MoN18O6Zr15 [R3, rhombohedral] / r2SCAN / bulk modulus B 201 GPa
LiZr2TaC2O2 [R-3m] / PBEsol / modulus of elasticity in shear 99 GPa / E 248 GPa
SrZrVGeO [P4/nmm] / r2SCAN / total magnetic moment per atom 0.00 μ_B/atom
PdAu17Al36 [P4/mmm] / r2SCAN / volumetric mass density 7.54 g cm⁻³ / signed distance to the hull of all other phases (positive above) 4 meV per atom / cohesive energy Ec 4.04 eV atom⁻¹ / total DOS at the Fermi energy 0.31 per eV per atom
GeO6Ti2 [I41/amd, tetragonal] / HSEsol / calculated E_gap 3.85 eV
(11-1)-oriented Co8Ga7Ge5 surface [P1, triclinic] / r2SCAN / meta-GGA (r2SCAN) adsorption energy for *C 2.31 eV / DFT-r2SCAN CH3 adsorption energy 0.29 eV / r²SCAN adsorption energy difference ΔE_C − ΔE_CH3 2.02 eV
Al2S3 [C2/m, monoclinic] / r2SCAN / cell volume per atom 18.9 Å³ per atom
CuN2O6 [Pmc21, orthorhombic] / r2SCAN+U+rVV10 / E_f -0.44 eV atom⁻¹; vs experimental value: CuN2O6 (phase not stated): formation enthalpy = -302.9 kJ/mol (298 K)
Mg3NiO8 [R-3, rhombohedral] / r2SCAN+U / volumetric mass density 3.85 g cm⁻³ / signed distance to the hull of all other phases (positive above) 73 meV per atom
La16MnIr15O48 [P-1] / r2SCAN / E_f -2.28 eV atom⁻¹
Cs2InGaF6 [Fm-3m] / derived from HSE06, and from the study of self-trapping (r2SCAN+rVV10, with the carrier's self-interaction removed) / calculated band gap Eg less the depth of the STH state 1.84 eV
(001)-oriented C5TaTi4 surface [I4/m, tetragonal] / r2SCAN (remark: on (001), N next to Ta, H to C and Ta) / r2SCAN NH3(g) dissociative chemisorption barrier 0.22 eV / NH3 dissociation barrier relative to the adsorbed molecule at the r2SCAN level 1.11 eV / ETS for NH3 dissociation in r2SCAN 0.22 eV
As2Cd2Se2Yb3 [R-3m, rhombohedral] / r2SCAN / total magnetic moment per atom 0.00 μ_B/atom
Cr7O32Pb8Po [P1, triclinic] / r2SCAN / cell volume per atom 15.1 Å³ per atom
BCMo2 [Cmcm, orthorhombic] / PBEsol / volumetric mass density 8.76 g cm⁻³ / signed distance to the hull of all other phases (positive above) 52 meV per atom / total DOS at the Fermi energy 0.36 per eV per atom; vs experimental value: density = 8.74 g/cm³ (from unit cell)
(116)-oriented B2NiTa surface [I41/amd, tetragonal] / r2SCAN / E_vac − EF 4.77 eV
CsLaO2 [R-3m] / r2SCAN, with faces that a learned potential relaxed and DFT didn't / formation energy of a 5 nm nanoparticle from MLIP-relaxed slabs (no DFT relaxation) -2.698 eV atom⁻¹
AgAu11Be6O24 [C2/m, monoclinic] / r2SCAN+rVV10 / modulus of elasticity in shear 54 GPa / E 144 GPa
Ac2HfMgTe6 [P21/c, monoclinic] / a fit to the RPA's screening (on r2SCAN's bands) / screening parameter μ 1.22 Å⁻¹
Si2VZr2 [P4/mbm, tetragonal] / r2SCAN / bulk modulus B 145 GPa
Mg3O12PbTi4 [R-3, rhombohedral] / r2SCAN / total magnetic moment per atom 0.00 μ_B/atom
CoTa [R-3m, rhombohedral] / r2SCAN / cell volume per atom 14.0 Å³ per atom
(100)-oriented Br3F5Pt2 surface [P21, monoclinic], atoms: as cut / band alignment in G0W0 (on r2SCAN's bands) / G0W0 ionization potential 9.41 eV / EA (G0W0) 6.60 eV
(310)-oriented SSe2 surface [C2, monoclinic] / r2SCAN+rVV10 / surface energy 0.20 J m⁻²